Computed values

crystal, space group, system, method, remark, result
TiO2, No. 160, using the MoO2 cell parameters, r2SCAN+D3(BJ), -, lowest ω_opt(Γ) (< 0 if imaginary) -224.9 cm-1
Ba2ScAuO6, Fm-3m, -, GGA-PBEsol, -, formation energy -2.19 eV atom⁻¹
Li2MgZnSb2, No. 115, -, r2SCAN meta-GGA, without LO-TO splitting, highest optical phonon frequency at Γ 355 cm-1
ZrAuIn, No. 186, -, HSE12s, -, computed Eg 0.00 eV
Nb10SnPb, No. 12, -1.5% [100] uniaxial strain, HSEsol, -, V/N 18.0 Å3/atom
Nb3Ru, No. 123, -, r2SCAN meta-GGA, without LO-TO splitting, highest optical phonon frequency at Γ 242 cm-1
Ga2TeS, P-3m1, +6.75% shear strain between [1-100] and [0001], DFT-LDA, -, lowest ω_opt(Γ) (< 0 if imaginary) 12.25 cm-1
Sc3FeRh2, No. 123, -, vdW-DF2, -, electronic DOS in a window of about ±0.2 eV centered on the Fermi energy 0.591 states/eV per atom; max. atomic spin moment ms 0.000 μB